First-principles data

Task: estimate the rev-vdW-DF2 result for a freestanding sheet of orthorhombic TlI (2L).
Answer: electron affinity 3.0 eV
In experiments on TlI (Cmcm), the electron affinity is 3 eV (p-type).

Task: estimate the PET-OMat-S (machine-learned potential) result for neutral Vac_{Hf} in a sheet of HfZrSe₄ (relative to the pure elements, supercell of 24 atoms).
Answer: formation energy 6.4 eV

Q: What does GGA-PBE give for Cs₃CdPb₂F₉ [P3̄m1]?
A: The calculated band gap is 3.8 eV.

Q: What does PET-MAD-S 1.6 (machine-learned potential) give for Al5P3Sb2 [Cm]?
A: The transverse speed of sound in a polycrystal is 3.390 km/s and the elastic Debye temperature is 390.1 K.